DFT results

Task: estimate the PET-OMAD-S (machine-learned potential) result for SrAu2As2 (#139).
Answer: bulk elastic modulus 76 GPa